compound  symmetry  functional  density [g/cm³]  energy above competing phases [meV/atom]  cohesive energy [eV/atom]
BaAu2GeS4  C222_1  r²SCAN  6.09  -9  3.96